First-principles data

| formula | symmetry | system | functional | remark | result |
|---|---|---|---|---|---|
| wurtzite GaN | P63mc | +2% uniaxial strain along [0001] | DFT (PBE) | - | strain energy 4.767 meV atom⁻¹; tension-positive uniaxial stress 6.342 GPa |
| O2Si | C2/c | -1.6% [001] uniaxial strain | non-SCC DFTB (tight binding) | - | strain energy 0.419 meV atom⁻¹; tension-positive uniaxial stress -0.595 GPa |
| Ga2KNaTe4 | I422 | +2% strain along [110], no Poisson relaxation | DFT (PBEsol) | - | strain energy 1.387 meV atom⁻¹; tension-positive uniaxial stress 0.736 GPa |
| AlGaIn2N4 | Pc | +1.6% (001) biaxial strain, out-of-plane dimension fixed | DFT (PBE) | - | strain energy 7.660 meV atom⁻¹; mean in-plane stress (negative in compression) 5.507 GPa |
| N7NbZr6 | R-3m | -1.5% (0001) biaxial strain, out-of-plane dimension fixed | MACE-MPA-0 (machine-learned potential) | - | strain energy 10.23 meV atom⁻¹; mean in-plane stress (negative in compression) -9.452 GPa |
| InLiO2 | P4/nmm | (001) biaxial strain, ε = -1.5% | PBE+D3(BJ) | - | strain energy 3.166 meV atom⁻¹; mean in-plane stress (negative in compression) -2.710 GPa |
| Nb2O10TaV | P1 | (010) biaxial strain, ε = -1.5% | MACE-MPA-0 (machine-learned potential) | - | strain energy 3.997 meV atom⁻¹; mean in-plane stress (negative in compression) -3.076 GPa |
| B1 ClLi | - | (110) biaxial strain, ε = +1.5% | PBE+D4 | - | strain energy 1.801 meV atom⁻¹; mean in-plane stress (negative in compression) 1.127 GPa |
| Fe2MnNi2Pd | Cm | +2.4% (001) biaxial strain, out-of-plane dimension fixed | SevenNet-l3i5 (machine-learned potential) | - | strain energy 15.26 meV atom⁻¹; mean in-plane stress (negative in compression) 7.901 GPa |
| GeO7Sc2Si | Cm | (001) biaxial strain, ε = -3% | rigid-ion Morse (force field) | - | strain energy 15.24 meV atom⁻¹; mean in-plane stress (negative in compression) -6.966 GPa |
| AsBaY | I4/mmm | +2% (110) biaxial strain, out-of-plane dimension fixed | PET-OMAD-S (machine-learned potential) | - | strain energy 9.184 meV atom⁻¹; mean in-plane stress (negative in compression) 2.570 GPa |
| In6S3Se2Te | Cm | -3.6% strain along [100], no Poisson relaxation | r2SCAN+D3(BJ) | doubtful: it includes the strain energy of another functional's geometry | strain energy 8.547 meV atom⁻¹ |